Q: What does HSE06 hybrid DFT give for RbLaF4 [I4_1/amd, No. 141]?
A: The theoretical Eg (direct) is 9.02 eV.

Q: What does DFT (PBE) give for OsRe2S4Cl2 [C2/m]?
A: The density is 4.55 g cm⁻³, the energy relative to competing phases is -22 meV per atom and the cohesive energy per atom is 4.96 eV per atom.

Q: What does r2SCAN meta-GGA give for LiScPb [P63/mmc]?
A: The volume per atom is 21 A^3/atom.

Q: What does DFT (PBE) give for Y2Ir2In [P4/mbm, No. 127]?
A: The density is 10.33 g cm⁻³, the energy relative to competing phases is 61 meV per atom, the cohesive energy per atom is 5.74 eV per atom and the density of states at the Fermi energy is 0.55 per eV per atom.

Q: What does r2SCAN meta-GGA give for MnFeCo3 [I4mm, No. 107]?
A: The density is 8.26 g cm⁻³, the energy relative to competing phases is -7 meV per atom, the cohesive energy per atom is 4.58 eV per atom and the density of states at the Fermi energy is 0.46 per eV per atom.

Q: What does r2SCAN meta-GGA give for Eu3(PO4)2 [P-3m1]?
A: The largest local moment is 6.83 μ_B, the saturation magnetization is 1.39 T and the lowest energy among non-FM spin configurations, referenced to FM is 3 meV per magnetic atom.

Task: estimate the HSE06 hybrid DFT result for BaTlGeH [P3m1, No. 156].
Answer: E_form -0.4 eV per atom

Q: What does r2SCAN meta-GGA give for Li2Pd2O5 [P2_1/m, No. 11]?
A: The volume per atom is 11 A^3/atom.

Task: estimate the r2SCAN meta-GGA result for NiPdAl3 [P3m1, No. 156].
Answer: density 5.55 g cm⁻³, energy relative to competing phases 21 meV per atom, cohesive energy per atom 4.61 eV per atom and density of states at the Fermi energy 0.23 per eV per atom

Q: What does r2SCAN meta-GGA give for Rh2VSi [I4/mmm, No. 139]?
A: The E_form is -0.7 eV per atom.

Q: What does r2SCAN+rVV10 give for LaGdO2Br2 [P4mm, No. 99]?
A: The volume per atom is 21 A^3/atom.

Task: estimate the r2SCAN meta-GGA result for Mn3PbN [Pm-3m, No. 221].
Answer: magnetic moment per atom 0.8 μB/atom

Task: estimate the r2SCAN meta-GGA result for RbPaS3 [Pm-3m].
Answer: volume per atom 29 A^3/atom

Q: What does r2SCAN meta-GGA give for YNi4Ga [Cmmm, No. 65]?
A: The magnetic moment per atom is 0.0 μB/atom.

Q: What does r2SCAN meta-GGA give for AgMg(SO4)2 [C2/m, No. 12]?
A: The E_form is -1.6 eV per atom.

Task: estimate the r2SCAN, harmonic result for Ba3PbHf2O9 [P-3m1].
Answer: r2SCAN wavenumber of the lowest Γ-point optical phonon (negative when imaginary) 86 cm⁻¹, largest vibrational wavenumber at the Brillouin-zone centre (r2SCAN, LO shift omitted) 786 cm⁻¹, r2SCAN minimum phonon frequency ω_min over cell-doubling modes (< 0 if imaginary) -48 cm⁻¹, frequency of the most unstable phonon mode from r2SCAN (negative, or 0 if all modes are stable) -48 cm⁻¹ and phonon cutoff frequency from r2SCAN 787 cm⁻¹